| Crystal | Space group | Functional | Powder SHG coefficient [pm/V] | Largest second-harmonic generation d coefficient for all-parallel polarisations [pm/V] | Nonlinear optical Miller delta δ<sub>M</sub> [pm/V] |
|---|---|---|---|---|---|
| orthorhombic Ca<sub>3</sub>P<sub>4</sub> | Fdd2, #43 | DFT-r2SCAN | 20.8 | 34.8 | 0.033 |
| ScWN3 | R3c | DFT-r2SCAN | 46.8 | 95.7 | 0.043 |
| wurtzite BP | P63mc | DFT-r2SCAN | 4.31 | 5.11 | 0.010 |
| wurtzite-derived MoN<sub>4</sub>Zn<sub>3</sub> | - | DFT-r2SCAN | 16.7 | 25.4 | 0.075 |